First-principles data

Y$_2$Ni$_2$Ga$_2$O$_9$ (space group Pbam) by DFT (r2SCAN) => magnetization M 0.1 μB/atom
CoCu (space group Pmmn) by PET-OMat-S (machine-learned potential) (remark: without LO-TO splitting) => highest-frequency Γ mode without LO–TO splitting 266 1/cm
FePO4 (space group Cmcm), +2% biaxial strain in the (001) plane by revTPSS (remark: doubtful: the average over energy may be far from the value at the Fermi level itself, and can even change the other way) => electronic density of states near the Fermi level (within about 0.4 eV) 0.120 states/eV per atom, spin polarisation near the Fermi level -10.30 %
B$_2$NP (space group R3m) by r2SCAN0 => theoretical energy band gap 2.0 eV